| compound | case | method | remark | result |
|---|---|---|---|---|
| reconstructed, F-bearing fluorinated wurtzite ZnO(10-10) after substitution of F for O (0.7 O sites per nm², 2 F per site) | reaction O(surface) + 2 HF(g) → 2 F(surface) + H2O(g), in-plane supercell area: 1.34 nm2 | rev-vdW-DF2//r2SCAN+rVV10 | not checked against measurements | mean ΔE_rxn from zero up to this coverage -0.61 eV |
| diamond(111), with one H on each top C atom, after replacing 18.3 H per nm² by F | reaction H(surface) + HF(g) → F(surface) + H2(g), in-plane supercell area: 0.88 nm2 | HSE06//r2SCAN+rVV10 | r2SCAN+rVV10 missed its lab check on metals | mean ΔE_rxn from zero up to this coverage 1.37 eV; interval-averaged reaction energy (coverage from 13.7/nm² to the current coverage) 1.85 eV |